{"formula": "diamond-cubic Ge", "sg": "Fd-3m", "case": "Sb on Ge's site next to a vacancy of Ge, at the measured lattice, charge -2, spin 1/2, about Cs symmetry, nucleus: Ge with 4 Ge at 2.45 to 2.49 Å, 4.3 Å from the atom with the most spin, mean of 2 alike", "xc": "HSE06", "remark": "probably depends on the cell's size; the isotropic part lacks core polarization", "smallest-magnitude principal value of the ⁷³Ge hyperfine tensor [MHz]": -5.66, "germanium-73 hyperfine tensor eigenvalue with the middle absolute value [MHz]": -5.92, "⁷³Ge A-tensor eigenvalue of largest magnitude [MHz]": -12.2}
{"formula": "tetragonal germanium oxide", "case": "Co_{Ge}, charge 0, spin 1/2, about D2h symmetry, nucleus: Ge with 6 O at 1.87 to 1.92 Å, 3.42 Å from the atom with the most spin, mean of 4 alike", "xc": "HSE06", "remark": "the isotropic part lacks core polarization", "smallest-magnitude principal value of the ⁷³Ge hyperfine tensor [MHz]": -0.86, "germanium-73 hyperfine tensor eigenvalue with the middle absolute value [MHz]": -0.86, "⁷³Ge A-tensor eigenvalue of largest magnitude [MHz]": -1.02}
{"formula": "zinc-blende SiGe", "sg": "F-43m", "case": "Hg on Si's site, an ordered alloy, charge 0, spin 1, about C3v symmetry, nucleus: Ge with 4 Si at 2.40 to 2.41 Å, 3.83 Å from the atom with the most spin, mean of 6 alike", "xc": "HSE06", "remark": "the ground state is unsure; the isotropic part lacks core polarization", "smallest-magnitude principal value of the ⁷³Ge hyperfine tensor [MHz]": -1.91, "germanium-73 hyperfine tensor eigenvalue with the middle absolute value [MHz]": -1.99, "⁷³Ge A-tensor eigenvalue of largest magnitude [MHz]": -5.23}